Calculated properties

When LiO3Sb (Pnna) is calculated with r²SCAN, the calculated least direct gap with spin-orbit coupling is 3.19 eV.
When CdMoO6Te (P-42_1m) is calculated with r2SCAN+rVV10, the calculated least direct gap with spin-orbit coupling is 3.51 eV. Measurements on CdMoO6Te (P-421m) find a band gap of 3.59 eV (tetragonal).